First-principles data

formula	symmetry	system	method	remark	result	observed
Fe-Co-Ni compound Fe7Co4Ni3	P4/mmm, no. 123	Mn on the Fe site (MnFe) (site 1 of 4), 7.14% Mn	DFT-PBE	-	density of states within about 0.4 eV of the Fermi level 0.930 states/eV per atom; spin polarisation near the Fermi level -62.76 %; net spin moment of the cell 57.55 μB; largest spin moment on one atom 3.167 μB	-
TiNbN2	P-6m2	(11-20) surface, 8.9 Å film	PW91	doubtful: it includes the strain energy of another functional's geometry	surface energy 2.74 J/m²	-
wurtzite AlN	P63mc	neutral H interstitial, 48-atom cell	DFT-PBEsol	-	net spin moment of the cell 0.999 μB; largest spin moment on one atom 0.260 μB	-
CsCl-type CsI	Pm-3m	-	DFT-PBEsol	-	lattice constant a 4.512 Å; density 4.697 g/cm³; mean distance to the nearest neighbour 3.907 Å; shortest distance between two atoms 3.907 Å	a = 4.57 Å (CsCl type, 298 K), density 4.51 g/cm³ (cubic, 298 K)